Simulation summary

Compound; System; Method; Remark; Result
amorphous InGaZnO4; "Ga atom (bonded to 4 O; 3.84 Å from the defect) at interstitial H (charge -1; as H on metal; nearest metals In at 1.8 Å, In at 2.0 Å, Ga at 3.0 Å, Ga at 3.0 Å and In at 3.1 Å)"; LAK on r2SCAN geometries; "such values missed their lab check; a learned potential made the glass; usually not the lowest form at this charge; includes a lasting rearrangement of the glass"; gallium-71 quadrupolar coupling C_Q 8.4 MHz
indium gallium oxide (amorphous, 1 In per 1 Ga); "Ga atom (bonded to 4 O; 3.58 Å from the defect) at an O vacancy holding one H (charge +1; as H on metal; the missing O was bonded to 1 In and 2 Ga; nearest metals Ga at 1.7 Å, In at 2.2 Å, Ga at 2.8 Å, In at 3.4 Å and Ga at 3.6 Å)"; HSE06 on r2SCAN geometries; "such values missed their lab check; a learned potential made the glass; includes a lasting rearrangement of the glass"; gallium-71 quadrupolar coupling C_Q -14.5 MHz
amorphous In-Ga-Zn-O (In:Ga:Zn = 1:2:1); "Ga atom (bonded to 4 O; 3.76 Å from the defect) at an O vacancy holding two H (charge 0; as two H on metals; the missing O was bonded to 3 In; nearest metals In at 2.1 Å, In at 2.1 Å, In at 2.1 Å, Ga at 3.2 Å and Zn at 3.7 Å)"; LAK on r2SCAN geometries; "such values missed their lab check; a learned potential made the glass; the sign means little, as η is near 1"; gallium-71 quadrupolar coupling C_Q 14.1 MHz
gallium zinc oxide (amorphous, 2 Ga per 1 Zn); "Ga atom (bonded to 5 O; 2.43 Å from the defect) at interstitial H (charge +1; as a hydroxyl; nearest metals Ga at 2.4 Å, Ga at 2.5 Å, Zn at 2.8 Å, Zn at 2.9 Å and Zn at 3.3 Å)"; r²SCAN; "such values missed their lab check; a learned potential made the glass; includes a lasting rearrangement of the glass"; "gallium-71 quadrupolar coupling C_Q 16.0 MHz; asymmetry ηQ of the quadrupole coupling tensor 0.80"
Ga2O3 (amorphous); Ga atom (bonded to 5 O at 1.84 to 2.28 Å), non-defective cell, melt-quench realization 1; HSE06 on r2SCAN geometries; "such values missed their lab check; a learned potential made the glass; the sign means little, as η is near 1"; gallium-71 quadrupolar coupling C_Q -22.4 MHz
amorphous In-Ga-Zn-O (In:Ga:Zn = 3:2:1); "Ga atom (bonded to 4 O; 2.59 Å from the defect) at interstitial H (charge +1; as a hydroxyl; nearest metals In at 2.6 Å, Ga at 2.6 Å, In at 2.8 Å, In at 3.1 Å and In at 3.1 Å)"; r²SCAN; "such values missed their lab check; a learned potential made the glass; includes a lasting rearrangement of the glass"; "gallium-71 quadrupolar coupling C_Q 18.5 MHz; asymmetry ηQ of the quadrupole coupling tensor 0.35"
amorphous In-Ga-Zn-O (In:Ga:Zn = 5:1:6); "Ga atom (neighbours O at 1.83, 1.89 and 1.89 Å; H at 1.62 Å; nearest metal Zn at 3.13 Å; 1.62 Å from the defect) at an O vacancy holding one H (charge -1; as H on metal; the missing O was bonded to 1 In, 1 Ga and 1 Zn; nearest metals Ga at 1.8 Å, Zn at 2.1 Å, In at 2.7 Å, In at 3.0 Å and Zn at 3.0 Å)"; LAK on r2SCAN geometries; "such values missed their lab check; a learned potential made the glass; it may ionize in a larger cell; metals trap two of the electrons, and in HSE06 such forms are almost never as stable as charge +1; includes a lasting rearrangement of the glass; the sign means little, as η is near 1"; "gallium-71 quadrupolar coupling C_Q 17.7 MHz; asymmetry ηQ of the quadrupole coupling tensor 0.99"
amorphous In-Ga oxide (In:Ga = 1:5); "Ga atom (bonded to 4 O; 1.62 Å from the defect) at an O vacancy holding one H (charge -1; as H on metal; the missing O was bonded to 3 Ga; nearest metals Ga at 1.6 Å, In at 1.8 Å, Ga at 2.1 Å, Ga at 3.1 Å and Ga at 3.4 Å)"; HSE06 on r2SCAN geometries; "such values missed their lab check; a learned potential made the glass; metals trap two of the electrons, and in HSE06 such forms are almost never as stable as charge +1"; gallium-71 quadrupolar coupling C_Q -21.8 MHz
gallium zinc oxide (amorphous, 1 Ga per 1 Zn); "Ga atom (bonded to 4 O; 3.80 Å from the defect) at an O vacancy (charge 0; the missing O was bonded to 1 Ga and 3 Zn; nearest metals Ga at 1.6 Å, Zn at 1.8 Å, Zn at 2.5 Å, Zn at 2.7 Å and Ga at 3.6 Å)"; r²SCAN; "such values missed their lab check; a learned potential made the glass"; "gallium-71 quadrupolar coupling C_Q 19.6 MHz; asymmetry ηQ of the quadrupole coupling tensor 0.15"
amorphous In-Ga oxide (In:Ga = 2:1); "Ga atom (bonded to 4 O; 2.51 Å from the defect) at an O vacancy holding one H (charge +1; as H on metal; the missing O was bonded to 1 In and 2 Ga; nearest metals Ga at 2.1 Å, Ga at 2.5 Å, In at 3.1 Å, Ga at 3.2 Å and Ga at 3.6 Å)"; HSE06 on r2SCAN geometries; "such values missed their lab check; a learned potential made the glass"; gallium-71 quadrupolar coupling C_Q -19.9 MHz
gallium zinc oxide (amorphous, 5 Ga per 1 Zn); "Ga atom (bonded to 3 O and 1 H; to 4 O without the defect; 1.84 Å from the defect) at an O vacancy holding two H (charge +2; as one H on metal and a hydroxyl; the missing O was bonded to 3 Ga; nearest metals Ga at 1.8 Å, Ga at 1.9 Å, Ga at 2.2 Å, Ga at 3.4 Å and Ga at 3.7 Å)"; LAK on r2SCAN geometries; "such values missed their lab check; a learned potential made the glass"; gallium-71 quadrupolar coupling C_Q 47.1 MHz
amorphous In-Ga-Zn-O (In:Ga:Zn = 2:1:2); "Ga atom (bonded to 4 O; 2.93 Å from the defect) at interstitial H (charge +1; as a hydroxyl; nearest metals Ga at 2.3 Å, Zn at 2.4 Å, Ga at 2.5 Å, Ga at 2.9 Å and In at 3.3 Å)"; LAK on r2SCAN geometries; "such values missed their lab check; a learned potential made the glass; includes a lasting rearrangement of the glass"; gallium-71 quadrupolar coupling C_Q 14.0 MHz
amorphous In-Ga-Zn-O (In:Ga:Zn = 4:2:3); Ga atom (bonded to 5 O at 1.88 to 2.06 Å), non-defective cell, melt-quench realization 6; HSE06 on r2SCAN geometries; "such values missed their lab check; a learned potential made the glass"; gallium-71 quadrupolar coupling C_Q 6.8 MHz
amorphous In-Ga-Zn oxide (In:Ga:Zn = 1:3:2); "Ga atom (bonded to 5 O; 3.91 Å from the defect) at an O vacancy (charge 0; the missing O was bonded to 2 In, 1 Ga and 1 Zn; nearest metals In at 1.4 Å, Ga at 1.6 Å, In at 2.5 Å, Zn at 2.6 Å and Ga at 3.7 Å)"; r²SCAN; "such values missed their lab check; a learned potential made the glass; the sign means little, as η is near 1"; "gallium-71 quadrupolar coupling C_Q -10.8 MHz; asymmetry ηQ of the quadrupole coupling tensor 0.90"
amorphous In-Ga-Zn-O (In:Ga:Zn = 3:1:1); Ga atom (bonded to 4 O at 1.82 to 1.87 Å), non-defective cell, melt-quench realization 3; r²SCAN; "such values missed their lab check; a learned potential made the glass"; "gallium-71 quadrupolar coupling C_Q -11.5 MHz; asymmetry ηQ of the quadrupole coupling tensor 0.55"
amorphous In-Ga-Zn-O (In:Ga:Zn = 1:3:6); "Ga atom (bonded to 4 O; to 5 O without the defect; 2.27 Å from the defect) at an O vacancy (charge +2; the missing O was bonded to 2 In, 1 Ga and 1 Zn; nearest metals In at 2.0 Å, Zn at 2.2 Å, Ga at 2.3 Å, In at 2.7 Å and Zn at 3.3 Å)"; LAK on r2SCAN geometries; "such values missed their lab check; a learned potential made the glass; includes a lasting rearrangement of the glass"; gallium-71 quadrupolar coupling C_Q 24.0 MHz
amorphous In-Ga-Zn oxide (In:Ga:Zn = 1:1:2); "Ga atom (bonded to 4 O; 3.98 Å from the defect) at interstitial H (charge +1; as a hydroxyl; nearest metals Zn at 2.4 Å, Zn at 2.6 Å, Zn at 2.9 Å, In at 2.9 Å and In at 3.4 Å)"; HSE06 on r2SCAN geometries; "such values missed their lab check; a learned potential made the glass"; gallium-71 quadrupolar coupling C_Q -10.1 MHz
amorphous In-Ga-Zn-O (In:Ga:Zn = 2:3:1); Ga atom (bonded to 4 O at 1.80 to 1.89 Å) (the lower in coupling of 2 such), non-defective cell, melt-quench realization 1; r²SCAN; "such values missed their lab check; a learned potential made the glass"; "gallium-71 quadrupolar coupling C_Q 14.6 MHz; asymmetry ηQ of the quadrupole coupling tensor 0.61"
indium gallium oxide (amorphous, 1 In per 2 Ga); "Ga atom (bonded to 5 O and 1 H; to 5 O without the defect; 2.08 Å from the defect) at interstitial H (charge -1; as H on metal; nearest metals Ga at 1.5 Å, Ga at 2.1 Å, In at 2.8 Å, Ga at 2.8 Å and In at 2.9 Å)"; HSE06 on r2SCAN geometries; "such values missed their lab check; a learned potential made the glass; usually not the lowest form at this charge"; gallium-71 quadrupolar coupling C_Q 20.4 MHz